1. Ge(100)-(2×1) with 0.5 ML OH and 0.5 ML H (one of each on every dimer, OH all on one side of the row), band of the O-H stretch of OH bonded to Ge (3 modes per cell) at the reacting site before the step O-H* + Hf(NEtMe)4 → O-Hf(NEtMe)3* + HNEtMe, A_cell = 1.3 nm²: rev-vdW-DF2 d_avg of the bonds involved in the stretching mode 0.976 angstrom
2. bare Ru(0001) versus amorphous SiO2 with 4.1 OH per nm², initial uptake of (1-ethyl-1,4-cyclohexadiene)(ethylbenzene)ruthenium after the inhibitor bis(dimethylamino)dimethylsilane (100 Pa; a layer with a one-molecule gap in each cell wherever it stays), precursor at 10 Pa: transition-state theory on optB88-vdW//r2SCAN+rVV10 (no better than guessing on published processes) (remark: r2SCAN+rVV10 missed its lab check on sticking probabilities; first steps on ideal surfaces, not a film's selectivity; one patch of a glass that a learned potential made; the limits are for a further step that takes 1 s or no time; the reference surface relaxed to a lower form; the slab has a lower form; this approach missed its lab check on selectivity; uptake on Ru(0001) is rough; uptake on SiO2 is rough) lower bound on the orders of magnitude by which uptake is faster on Ru(0001) than on SiO₂ at 150 °C 0.0, lower bound on the orders of magnitude by which uptake is faster on Ru(0001) than on SiO₂ at 250 °C 8.4, lower bound on the orders of magnitude by which uptake is faster on Ru(0001) than on SiO₂ at 350 °C 5.1, upper limit of log10(R_Ru(0001)/R_SiO₂) for uptake at 150 °C 16.3, upper limit of log10(R_Ru(0001)/R_SiO₂) for uptake at 250 °C 17.1, upper limit of log10(R_Ru(0001)/R_SiO₂) for uptake at 350 °C 17.5